Crystal, Symmetry, Case, Theory, ΔE vs. the undeformed cell [meV/atom], Mean in-plane stress (negative in compression) [GPa]
Ba3Ge4, Cmmm, "-1.5% biaxial strain in the (001) plane, other dimensions held", DFT-PBEsol, 3.452, -1.311
Sr3RuFe2O9, No. 164, -0.5% equibiaxial strain in (11-20), PET-OMat-S (machine-learned potential), 0.474, -1.251